| crystal | symmetry | system | method | remark | residual electrical resistivity of the up-spin subband alone (initial moments taken as spin up) [μΩ·cm] | spin-down residual resistivity (spin antiparallel to the initial moments) [μΩ·cm] |
|---|---|---|---|---|---|---|
| CoAl (cobalt aluminide) | No. 221 | antisite disorder, long-range order 0.75, with 1 for full order and 0 for random, initialized ferromagnetically, frozen ions, averaged over crystal directions | PBEsol + Kubo-Greenwood | not checked against measurements; functionals differ widely on it; from only two cells | 160 | 640 |
| AlOs | No. 221 | antisite disorder, long-range order 0.00, with 1 for full order and 0 for random, initialized ferromagnetically, frozen ions, averaged over crystal directions | LDA + Kubo-Greenwood on PBEsol geometries | not checked against measurements; run without spin, though such a defect may be magnetic; the lattice partly rebuilt itself on relaxing; a cell changed shape, which a film might not allow; relaxed without spin | 380 | 380 |
| Ni3Al | Pm-3m | randomly placed interstitial O atoms, 5.8 per 100 lattice sites, begun with parallel moments, atoms at rest, averaged over directions | LDA + Kubo-Greenwood on PBEsol geometries | not checked against measurements; any ferromagnetism of this host is weak, and may not be real | 240 | 210 |
| Al₃Ni₅ | No. 65 | randomly placed Ni atoms on Al sites, 6.2 per 100 lattice sites, i.e. 17% of the Al sublattice, ferromagnetic initialization, static lattice, directionally averaged | r2SCAN + Kubo-Greenwood on PBEsol geometries | the extrapolation to zero broadening is over 20% unsure; this functional tends to overestimate metals' moments | 90 | 210 |
| Co₂Si (dicobalt silicide) | No. 62 | antisite disorder, long-range order 0.91, with 1 for full order and 0 for random, initialized ferromagnetically, frozen ions, averaged over crystal directions | r2SCAN + Kubo-Greenwood on PBEsol geometries | not checked against measurements; may be somewhat high, as the method gives the perfect crystal a resistivity too; unreliable and perhaps mostly an artifact, as the method gives even the perfect crystal a sizable resistivity; the host has few or slow carriers, so it may be off severalfold; any ferromagnetism of this host is weak, and may not be real; this functional tends to overestimate metals' moments | 130 | 470 |
| Ru (ruthenium metal) | No. 194 | randomly placed Mn atoms on Ru sites, 3.1 for every 100 sites of the host lattice, starting from ferromagnetic order, stationary atoms, mean over transport directions | r2SCAN + Kubo-Greenwood on PBEsol geometries | functionals differ widely on it; some moments ended antiparallel, which may not be the lowest order; this functional tends to overestimate metals' moments | 11 | 20 |